Calculated properties

With vdW-DF-C09, we obtain for the (101) face of scheelite-type CaWO4 (14.2 Å thin film) a valence band maximum below the vacuum level of 6.0 eV. With r²SCAN, we obtain for a Cd substitutional on B in rhombohedral MnB2GeO6 (space group R-3, #148) (1 in every 8 substituted) a lattice parameter along the a axis of 4.685 angstrom, a c-axis lattice parameter of 14.77 angstrom, a doped-site bond distance d_avg, averaged over the 3 nearest neighbours of 2.064 angstrom and a volume change per atom of 2.168 %.